DFT results

Crystal	System	Functional	Remark	Harmonic wavenumber (intensity-weighted mean) [cm-1]
low-cristobalite SiO2(101) (single-silanol coverage: 4.9 nm⁻²)	band of the bend of OH bonded to Si (mixed with the Si-O stretch of O bonded to B and Si; Si-O stretch of OH bonded to Si; 2 modes per cell) at the reacting site after the step O-H* + BCl3 → O-BCl2* + HCl, 1.6 nm² surface cell	rev-vdW-DF2	such values missed their lab check in r2SCAN+rVV10; the product may have lower forms	853